{"compound": "ferrous selenide", "space_group": "#67", "system": "+3% uniaxial strain along [010]", "method": "rev-vdW-DF2", "N(E) within ~0.4 eV of EF [states/eV per atom]": 0.644, "largest atomic spin magnetic moment [μ_B]": 1.461, "energy relative to the unstrained structure [meV/atom]": 6.018, "uniaxial normal stress (compression negative) [GPa]": 3.405}
{"compound": "GaB5P3As3", "space_group": "#156", "method": "AM05", "N(E) within ~0.4 eV of EF [states/eV per atom]": 0.136}
{"compound": "In2Al4N5Sb", "space_group": "#156", "method": "LDA", "N(E) within ~0.4 eV of EF [states/eV per atom]": 0.117}
{"compound": "Hf3W3Zr2C4", "space_group": "#156", "system": "+3.6% biaxial strain in the (0001) plane", "method": "PBEsol", "N(E) within ~0.4 eV of EF [states/eV per atom]": 0.703, "energy relative to the unstrained structure [meV/atom]": 39.29, "avg. in-plane stress (+ = tension) [GPa]": 11.70}
{"compound": "TiTaSi4", "space_group": "#11", "method": "WC", "N(E) within ~0.4 eV of EF [states/eV per atom]": 0.401}
{"compound": "Pb3ZrPtS7", "space_group": "#107", "method": "PW91", "remark": "doubtful", "N(E) within ~0.4 eV of EF [states/eV per atom]": 0.239}
{"compound": "iron thioindate", "space_group": "#227", "system": "+2.4% uniaxial strain along [001]", "method": "PBEsol", "N(E) within ~0.4 eV of EF [states/eV per atom]": 0.383, "spin polarization P close to the Fermi level [%]": -92.12, "largest atomic spin magnetic moment [μ_B]": 3.069, "energy relative to the unstrained structure [meV/atom]": 2.549, "uniaxial normal stress (compression negative) [GPa]": 1.656}
{"compound": "Pt5Ni3Ge2Si6", "space_group": "#6", "system": "+1.5% uniaxial strain along [100]", "method": "vdW-DF", "N(E) within ~0.4 eV of EF [states/eV per atom]": 0.305}
{"compound": "PbSi5Ge4C2", "space_group": "#8", "system": "+1% biaxial strain in the (001) plane", "method": "PBEsol", "N(E) within ~0.4 eV of EF [states/eV per atom]": 0.133, "energy relative to the unstrained structure [meV/atom]": 2.149, "avg. in-plane stress (+ = tension) [GPa]": 1.886}
{"compound": "CoAl3", "space_group": "#136", "system": "on the lattice of CoGa3", "method": "PBEsol", "N(E) within ~0.4 eV of EF [states/eV per atom]": 0.349}
{"compound": "WMoB4", "space_group": "R-3m", "system": "+0.75% biaxial strain in the (10-10) plane", "method": "LDA", "N(E) within ~0.4 eV of EF [states/eV per atom]": 0.288}
{"compound": "AuAg9InSn", "space_group": "#6", "method": "PBEsol", "N(E) within ~0.4 eV of EF [states/eV per atom]": 0.298}
{"compound": "ZrW3O8", "space_group": "#115", "method": "revPBE", "remark": "doubtful", "N(E) within ~0.4 eV of EF [states/eV per atom]": 0.408}
{"compound": "Ir2Ni6GeSi7", "space_group": "Pm", "method": "r2SCAN", "N(E) within ~0.4 eV of EF [states/eV per atom]": 0.253}
{"compound": "Ta2WMoS8", "space_group": "#25", "system": "+2.4% uniaxial strain along [100], other dimensions held", "method": "PBE", "N(E) within ~0.4 eV of EF [states/eV per atom]": 0.402}
{"compound": "Ti2NbCo9", "space_group": "#65", "system": "+3.6% uniaxial strain along [100], other dimensions held", "method": "r2SCAN", "N(E) within ~0.4 eV of EF [states/eV per atom]": 1.143, "energy relative to the unstrained structure [meV/atom]": 17.80, "uniaxial normal stress (compression negative) [GPa]": 13.93}
{"compound": "Ti3Ta3C4N2", "space_group": "#99", "system": "+2.4% shear strain between [110] and [001]", "method": "PBE", "N(E) within ~0.4 eV of EF [states/eV per atom]": 0.359, "energy relative to the unstrained structure [meV/atom]": 3.255, "shear stress σs [GPa]": 4.054}
{"compound": "HfTi2C3", "space_group": "#12", "method": "PBEsol", "N(E) within ~0.4 eV of EF [states/eV per atom]": 0.165}
{"compound": "MgSb2", "space_group": "#11", "method": "PBEsol", "N(E) within ~0.4 eV of EF [states/eV per atom]": 0.364}
{"compound": "titanium aluminum carbide 312", "space_group": "#194", "system": "-0.5% biaxial strain in the (0001) plane", "method": "PBEsol", "N(E) within ~0.4 eV of EF [states/eV per atom]": 0.323, "energy relative to the unstrained structure [meV/atom]": 0.845, "avg. in-plane stress (+ = tension) [GPa]": -2.124}
{"compound": "RuVO4", "space_group": "P21/c", "system": "+1% biaxial strain in the (001) plane", "method": "PBEsol", "N(E) within ~0.4 eV of EF [states/eV per atom]": 0.865, "energy relative to the unstrained structure [meV/atom]": 2.477, "avg. in-plane stress (+ = tension) [GPa]": 4.741}
{"compound": "ZnIn2P2Br2", "space_group": "R3m", "method": "rev-vdW-DF2", "N(E) within ~0.4 eV of EF [states/eV per atom]": 0.295}
{"compound": "WTi3O8", "space_group": "C2/m", "system": "+2.25% biaxial strain in the (010) plane", "method": "SCAN", "N(E) within ~0.4 eV of EF [states/eV per atom]": 0.393, "spin polarization P close to the Fermi level [%]": 48.24, "largest atomic spin magnetic moment [μ_B]": 0.749}
{"compound": "NbW3Ge2Si6", "space_group": "#8", "method": "PBEsol", "N(E) within ~0.4 eV of EF [states/eV per atom]": 0.245}